Computed values

Calculations on CaCdO2 (P4/mmm) with r2SCAN+rVV10 (remark: doubtful: the k-mesh, or the interpolation on it, may be too coarse) yield an electronic DOS in a window of about ±0.2 eV centered on the Fermi energy of 0.066 states/eV per atom.
With PBE, we obtain for Ta6ZrSiC4 (P-6m2) a calculated Eg of 0.00 eV.
Calculations on CrHfCN (P4/mmm) with PBE yield a ρ_calc of 9.933 g/cm3, a mean nearest-neighbour (NN) spacing of 2.188 Å, a lattice constant a of 3.094 Å, a c-axis length of 4.479 Å and a mean distance d_avg of the 6 nearest atoms from the Cr site of 2.205 Å.
Calculations on Sn2CS2 (I4/mmm) with PBE+D3(BJ) yield a ΔHf of 0.39 eV per atom.
Calculations on a sheet of Bi2InSbTe6 with r²SCAN yield a lattice constant a of 4.348 Å, a b-axis length of 7.536 Å, a mean nearest-neighbour (NN) spacing of 3.005 Å and a height difference Δz between the highest and lowest atoms of 7.424 Å.
With PET-OMat-S+D3(BJ) (machine-learned potential), we obtain for a 2D sheet of Ga4N3Cl3 (uniaxial ε = -2% along the shortest lattice translation) a strain energy per atom of 4.254 meV atom⁻¹ and a uniaxial stress (tension positive) of -2.586 N/m.
Calculations on VZr (Pm-3m) (+2.4% [001] uniaxial strain, lateral dimensions fixed) with MACE-MPA-0 (machine-learned potential) yield a strain energy per atom of 4.254 meV atom⁻¹ and a stress along the uniaxial loading direction (positive for tension) of 3.039 GPa.
With GW (G0W0@PBE), we obtain for GeSiO4 (Cmmm) (biaxially strained by +2% in the (001) plane) a calculated Eg of 5.06 eV.